amorphous InGaZnO4 (cooled at 3 K/ps), Ga atom (bonded to 5 O at 1.84 to 2.12 Å), defect-free, quenched sample 1 by DFT-r2SCAN (remark: such values missed their lab check; a learned potential made the glass) -> ⁷¹Ga quadrupolar coupling constant C_Q -13.1 MHz, EFG asymmetry parameter η 0.88
amorphous 1:3:2 indium-gallium-zinc oxide, Ga atom (bonded to 4 O; 3.59 Å from the defect) at interstitial H (charge -1; as H on metal; nearest metals Ga at 1.6 Å, Zn at 1.8 Å, Ga at 3.0 Å, Ga at 3.3 Å and Zn at 3.4 Å) by LAK on r2SCAN geometries (remark: such values missed their lab check; a learned potential made the glass; usually not the lowest form at this charge) -> ⁷¹Ga quadrupolar coupling constant C_Q -19.7 MHz